Task: estimate the r2SCAN+rVV10//rev-vdW-DF2 result for the reaction CH3CC* → CH2CC* + H* on Si-terminated TaSi2(10-12) (remark: not checked against measurements).
Answer: energy change of the surface reaction, each species adsorbed on its own 0.44 eV

Q: What does RPBE//rev-vdW-DF2 give for the reaction CH2C(C)CC(CH)CH2* → CH2C(C)CC(CH)CH* + H* on Ru(10-15) (remark: not checked against measurements)?
A: The energy change of the surface reaction, each species adsorbed on its own is 0.50 eV.